Calculated properties

Compound & Space group & Functional & Bulk modulus B$_{0}$ [GPa] \\
\hline
IrGe & P6$_{3}$/mmc, no. 194 & r2SCAN & 207 \\
PdTeO$_{4}$ & P2/m, no. 10 & r2SCAN+rVV10 & 65 \\
CsInZr$_{6}$F$_{26}$ & P3m1, no. 156 & r2SCAN+rVV10 & 45 \\
ScPtZn2 & Pmmn & r2SCAN & 122 \\